r²SCAN+rVV10 predicts that TbLuCl6 (R-3) has an average volume per atom of 26.8 Å³ per atom. r2SCAN meta-GGA gives LaMgSb (I4/mmm) an average volume per atom of 28.2 Å³ per atom.